Calculated properties

formula	system	functional	remark	result
2-atom Mn cluster supported on H-covered Ru(0001) (one full layer of H, all in fcc hollows)	lowest-energy isomer identified, without surface reaction	DFT-PBEsol	the same calculation in r2SCAN+rVV10 missed its lab check; rests on an intact structure that is metastable against reacting with the surface	energy gain per atom on clustering of isolated adatoms (positive if clustering is favourable) 0.20 eV; dissociation energy for loss of one atom as an isolated adatom 0.40 eV; per-atom atomisation energy of the adsorbed cluster into gas-phase atoms, leaving the clean slab 3.22 eV
aqueous Ge–Ge hydrolysis of the germanium model cluster Ge(GeH$_{3}$)(OH)$_{2}$–GeH$_{3}$	direct pathway with no adduct intermediate, in pure water, 2 extra water molecules treated explicitly	PBE0-D3(BJ)/SMD//B3LYP-D4	this method missed its lab check	free energy of the pre-reaction complex with respect to the isolated reactants at 25 °C 9.4 kJ mol⁻¹; G$_{TS1}$ − ΣG(isolated reactants) at 25 °C (forming Ge–O and breaking Ge–Ge with H transfer) 141.3 kJ mol⁻¹; ΔG(separated reactants → intermediate) at 25 °C, with the bond cleaved and a new substituent on the central atom 126.9 kJ mol⁻¹; ΔG$_{PC}$ relative to isolated reactants (T = 25 °C) 13.1 kJ mol⁻¹